With LDA, we obtain for the ScNi₂Sb (10-10) surface [P6₃/mmc, hexagonal] (film thickness 3.6 Å) a work function of 3.58 eV.
With BEEF-vdW, we obtain for a (110) film of MgAg₂Cu (approximately 11 Å thick, with Cd on the outermost Ag sites) (remark: doubtful) a work function of 4.33 eV.
Calculations on the Ti₂Cu₃Al (010) surface [Cmmm, orthorhombic] (film thickness 19.0 Å) with r²SCAN yield a work function of 3.91 eV.
With MS1, we obtain for the MoCo₂ (10-10) surface [P6₃/mmc, hexagonal] (film thickness 8.0 Å) (remark: doubtful) a work function of 4.50 eV.
With r²SCAN, we obtain for the Lu₂Au₂Sn (101) surface [P4₂/mnm, tetragonal] (film thickness 10.5 Å) a work function of 3.83 eV.
With HSE, we obtain for the (11-20) surface of PdAuNiSn2 [P3m1] (4.4 Å film) a work function of 4.62 eV.
Calculations on the CaMgLa₂ (110) surface [P4/mmm, tetragonal] (film thickness 8.5 Å) with r²SCAN yield a work function of 2.86 eV.
With r²SCAN, we obtain for the Ag₅Ga₄ (110) surface [I4/mmm, tetragonal] (film thickness 7.0 Å) a work function of 4.43 eV.
With GGA-PBEsol, we obtain for the BaNiGe₂ (11-20) surface [R-3m, rhombohedral] (film thickness 8.1 Å) a work function of 3.23 eV.
Calculations on the (11-20) surface of Co4PtNi3 [R3m] (6.3 Å film) with GGA-PBEsol yield a work function of 4.71 eV.
With r²SCAN+D4, we obtain for the MgLa₂ (100) surface [Cmcm, orthorhombic] (film thickness 7.6 Å) a work function of 2.77 eV.
Calculations on the Mo₂BC (100) surface [Cmcm, orthorhombic] (film thickness 7.7 Å) with r²SCAN yield a work function of 4.35 eV.